We ran HSE06 hybrid DFT on a neutral vacant cobalt site (Va<sub>Co</sub>) in CoPd<sub>6</sub>Zn (#123) (supercell size: 32 atoms) and found that its total magnetic moment per cell is 14.2 μB and its largest on-site spin moment is 2.578 μB.

We ran r2SCAN meta-GGA on a neutral Cl vacancy (next to 1 Cd and 2 Mg) in a sheet of MgCd2Cl6 (27-atom cell) and found that its total magnetic moment per cell is 1 μB and its largest on-site spin moment is 0.311 μB.

When a neutral K vacancy in Rb3KAg2P2 (Pm) (32-atom cell) is calculated with DFT (PBEsol), the total magnetic moment per cell is 1 μB and the largest on-site spin moment is 0.086 μB.

We ran DFT (PBEsol) on bromine at the chlorine position (Br<sub>Cl</sub>) in Rb<sub>2</sub>AgCrCl<sub>6</sub> (#148) (on 1 of 18 sublattice sites) and found that its total magnetic moment per cell is 9 μB and its largest on-site spin moment is 2.772 μB.